{"formula": "surface reaction H2O* + O* → 2 OH* on an Ir(111) slab precovered with 9.7 O adatoms per nm²", "case": "in-plane cell area 1.03 nm²", "xc": "harmonic transition-state theory on r2SCAN+rVV10//rev-vdW-DF2", "remark": "the same calculation in rev-vdW-DF2 missed its lab check on clean surfaces' barriers; the layer rearranges into a higher form than its reference, and a lower one may exist; the search may have missed a lower arrangement of the layer", "common logarithm of the rate constant of the forward reaction in s⁻¹ per site, at 200 °C and unit coverages": 10.4, "common logarithm of the rate constant of the forward reaction in s⁻¹ per site, at 300 °C and unit coverages": 10.7, "common logarithm of the rate constant of the forward reaction in s⁻¹ per site, at 400 °C and unit coverages": 11.0, "log10 of the reverse reaction rate per site in s⁻¹ at unit coverages and 300 °C": 11.6}
{"formula": "the reaction Rh(EtCp)(chd)* + H* → Rh(chd)* + EtCpH* on Rh(211)", "case": "EtCpH: 1-ethylcyclopentadiene, chd: 1,3-cyclohexadiene", "xc": "harmonic transition-state theory on r2SCAN+rVV10//rev-vdW-DF2", "remark": "the same calculation in rev-vdW-DF2 missed its lab check on barriers; an adsorbate's ring lies on the surface, and has nearly left its metal; the path may rise further; only an estimate, as no saddle converged; the slab's lower magnetic state isn't used", "common logarithm of the rate constant of the forward reaction in s⁻¹ per site, at 200 °C and unit coverages": -18.5, "common logarithm of the rate constant of the forward reaction in s⁻¹ per site, at 300 °C and unit coverages": -12.9, "common logarithm of the rate constant of the forward reaction in s⁻¹ per site, at 400 °C and unit coverages": -8.9}